Formula	Symmetry	Case	Theory	Mean distance to the nearest neighbour [Å]	Distance between the film's outermost nuclei [Å]	Shortest distance between two atoms [Å]
ordered Ga₀.₅Al₀.₅N	#8	(010) surface plane, slab thickness = 6.3 Å	r²SCAN	1.838	4.797	1.781
Ti₄InC₂P	#187	(112̄0) surface plane, slab thickness = 7.8 Å	r²SCAN	2.217	7.058	1.979